Calculated properties

When the reaction GaMe3 → GaMe2* + Me* (dissociative adsorption) on bare, siloxane-bridged (0001) surface of α-quartz SiO₂ (calculated in a cell of 1.44 square nanometers) is calculated with transition-state theory on HSE06-D3(BJ)//r2SCAN+rVV10 with a ωB97M-V cluster correction (remark: r2SCAN+rVV10 missed its lab check on barriers; may be largely strain), the decadic logarithm of the unimolecular rate constant (s⁻¹) for reaction of the adsorbed complex at 300 °C is -15.8 and the decadic logarithm of the unimolecular rate constant (s⁻¹) for reaction of the adsorbed complex at 400 °C is -11.9.